First-principles data

* AgNbSiO5 (Cc): at 0 K, r2SCAN largest clamped electro-optic coefficient 17.82 pm/V, maximum clamped electro-optic figure of merit n³r 162.7 pm/V, maximum ratio of clamped n³r to the dielectric constant in the field direction 8.78 pm/V
* SrPb(CO3)2 (Cm): at 0 K, r2SCAN largest clamped electro-optic coefficient 6.56 pm/V, largest product of refractive index cubed and clamped Pockels coefficient 41.6 pm/V, n³r^S/ε in the optimum orientation (ε ∥ applied field) 2.24 pm/V
* Ag2HgBr4 (I-4): at 0 K, r2SCAN largest clamped electro-optic coefficient 16.16 pm/V, maximum clamped electro-optic figure of merit n³r 138.1 pm/V, maximum ratio of clamped n³r to the dielectric constant in the field direction 13.98 pm/V
* K4S3Cl2 (Pnma): at 0 K, the Pockels tensor largest clamped electro-optic coefficient 0.00 pm/V, n³r^S/ε in the optimum orientation (ε ∥ applied field) 0.00 pm/V, largest product of refractive index cubed and clamped Pockels coefficient 0.00 pm/V
* AgGaSnS4 (I-4): at 0 K, r2SCAN largest clamped electro-optic coefficient 4.89 pm/V, largest product of refractive index cubed and clamped Pockels coefficient 70.2 pm/V, n³r^S/ε in the optimum orientation (ε ∥ applied field) 8.15 pm/V
* KZnH3 (R3m): at 0 K, r2SCAN largest clamped electro-optic coefficient 10.32 pm/V, maximum clamped electro-optic figure of merit n³r 50.8 pm/V, maximum ratio of clamped n³r to the dielectric constant in the field direction 8.10 pm/V
* GeAsH (P3m1): at 0 K, PBEsol largest clamped electro-optic coefficient 2.68 pm/V, largest product of refractive index cubed and clamped Pockels coefficient 31.8 pm/V, maximum ratio of clamped n³r to the dielectric constant in the field direction 6.06 pm/V
* Cs3Li2GeAs3 (P-62m): at 0 K, r2SCAN+rVV10 largest clamped electro-optic coefficient 3.93 pm/V, largest product of refractive index cubed and clamped Pockels coefficient 68.0 pm/V, n³r^S/ε in the optimum orientation (ε ∥ applied field) 6.89 pm/V
* Li4WO5 (I4): at 0 K, r2SCAN largest clamped electro-optic coefficient 6.42 pm/V, maximum clamped electro-optic figure of merit n³r 46.2 pm/V, maximum ratio of clamped n³r to the dielectric constant in the field direction 3.60 pm/V
* CsAu(IO3)4 (C2): at 0 K, r2SCAN largest clamped electro-optic coefficient 8.85 pm/V, largest product of refractive index cubed and clamped Pockels coefficient 63.2 pm/V, n³r^S/ε in the optimum orientation (ε ∥ applied field) 8.14 pm/V
* LiVO3 (R3c): at 0 K, PBE largest clamped electro-optic coefficient 18.94 pm/V, largest product of refractive index cubed and clamped Pockels coefficient 240.7 pm/V, maximum ratio of clamped n³r to the dielectric constant in the field direction 15.85 pm/V
* BaTiO2F2 (Cc): at 0 K, r2SCAN largest clamped electro-optic coefficient 15.33 pm/V, maximum clamped electro-optic figure of merit n³r 105.1 pm/V, maximum ratio of clamped n³r to the dielectric constant in the field direction 6.68 pm/V
* cubic Na3SbSe4: at 0 K, r2SCAN+rVV10 largest clamped electro-optic coefficient 6.10 pm/V, largest product of refractive index cubed and clamped Pockels coefficient 77.8 pm/V, n³r^S/ε in the optimum orientation (ε ∥ applied field) 5.99 pm/V
* perovskite-type RbNbO3 (Amm2): at 0 K, r2SCAN largest clamped electro-optic coefficient 131.21 pm/V, maximum clamped electro-optic figure of merit n³r 1313.4 pm/V, maximum ratio of clamped n³r to the dielectric constant in the field direction 17.85 pm/V
* CsAlSbBr7 (Cm): at 0 K, r2SCAN largest clamped electro-optic coefficient 7.00 pm/V, largest product of refractive index cubed and clamped Pockels coefficient 34.7 pm/V, maximum ratio of clamped n³r to the dielectric constant in the field direction 5.67 pm/V
* Rb7NbAs4 (Pmn21): at 0 K, r2SCAN+rVV10 largest clamped electro-optic coefficient 4.34 pm/V, maximum clamped electro-optic figure of merit n³r 53.7 pm/V, maximum ratio of clamped n³r to the dielectric constant in the field direction 4.99 pm/V
* Cs2TeSeS (Cc): at 0 K, r2SCAN+rVV10 largest clamped electro-optic coefficient 48.76 pm/V, largest product of refractive index cubed and clamped Pockels coefficient 852.4 pm/V, n³r^S/ε in the optimum orientation (ε ∥ applied field) 81.60 pm/V
* LiAlSn2As4 (Pc): at 0 K, r2SCAN largest clamped electro-optic coefficient 4.00 pm/V, largest product of refractive index cubed and clamped Pockels coefficient 132.1 pm/V, n³r^S/ε in the optimum orientation (ε ∥ applied field) 10.42 pm/V
* Cs2SnI2Cl2 (Fmm2): at 0 K, r2SCAN+rVV10 largest clamped electro-optic coefficient 88.60 pm/V, maximum clamped electro-optic figure of merit n³r 706.5 pm/V, maximum ratio of clamped n³r to the dielectric constant in the field direction 26.35 pm/V
* K4Ge2SiTe6 (P1): at 0 K, r2SCAN largest clamped electro-optic coefficient 16.97 pm/V, maximum clamped electro-optic figure of merit n³r 303.7 pm/V, maximum ratio of clamped n³r to the dielectric constant in the field direction 16.24 pm/V
* BN (R3m): at 0 K, PBE largest clamped electro-optic coefficient 5.40 pm/V, largest product of refractive index cubed and clamped Pockels coefficient 42.1 pm/V, maximum ratio of clamped n³r to the dielectric constant in the field direction 8.12 pm/V
* Tl3VO4 (P63): at 0 K, r2SCAN largest clamped electro-optic coefficient 15.91 pm/V, maximum clamped electro-optic figure of merit n³r 163.8 pm/V, maximum ratio of clamped n³r to the dielectric constant in the field direction 8.58 pm/V
* Li3NbO4 (C2): at 0 K, r2SCAN largest clamped electro-optic coefficient 75.88 pm/V, largest product of refractive index cubed and clamped Pockels coefficient 690.3 pm/V, n³r^S/ε in the optimum orientation (ε ∥ applied field) 6.77 pm/V
* BeW2O7 (Pnn2): at 0 K, r2SCAN largest clamped electro-optic coefficient 16.09 pm/V, maximum clamped electro-optic figure of merit n³r 142.7 pm/V, maximum ratio of clamped n³r to the dielectric constant in the field direction 12.69 pm/V
* Ag2HgI4 (I-42m): at 0 K, r2SCAN+rVV10 largest clamped electro-optic coefficient 11.53 pm/V, largest product of refractive index cubed and clamped Pockels coefficient 136.1 pm/V, n³r^S/ε in the optimum orientation (ε ∥ applied field) 16.81 pm/V
* ThZr(CN2)N2 (P-3m1): at 0 K, the Pockels tensor largest clamped electro-optic coefficient 0.00 pm/V, maximum ratio of clamped n³r to the dielectric constant in the field direction 0.00 pm/V, maximum clamped electro-optic figure of merit n³r 0.0 pm/V
* rhombohedral CsGeI3: at 0 K, r2SCAN+rVV10 largest clamped electro-optic coefficient 65.04 pm/V, maximum clamped electro-optic figure of merit n³r 1157.9 pm/V, maximum ratio of clamped n³r to the dielectric constant in the field direction 66.08 pm/V
* CsAlF4 (P-62m): at 0 K, r2SCAN largest clamped electro-optic coefficient 1.48 pm/V, maximum clamped electro-optic figure of merit n³r 4.4 pm/V, maximum ratio of clamped n³r to the dielectric constant in the field direction 0.77 pm/V
* Na2BaSiO4 (I-42m): at 0 K, r2SCAN largest clamped electro-optic coefficient 1.50 pm/V, maximum clamped electro-optic figure of merit n³r 7.1 pm/V, maximum ratio of clamped n³r to the dielectric constant in the field direction 0.55 pm/V
* NaGeNbO5 (Cc): at 0 K, r2SCAN largest clamped electro-optic coefficient 29.87 pm/V, maximum clamped electro-optic figure of merit n³r 245.1 pm/V, maximum ratio of clamped n³r to the dielectric constant in the field direction 10.58 pm/V
* NaAu(IO3)4 (P1): at 0 K, r2SCAN largest clamped electro-optic coefficient 10.14 pm/V, n³r^S/ε in the optimum orientation (ε ∥ applied field) 10.58 pm/V, largest product of refractive index cubed and clamped Pockels coefficient 87.5 pm/V
* KCd(NO2)3 (R3): at 0 K, r2SCAN largest clamped electro-optic coefficient 3.37 pm/V, largest product of refractive index cubed and clamped Pockels coefficient 15.1 pm/V, n³r^S/ε in the optimum orientation (ε ∥ applied field) 2.08 pm/V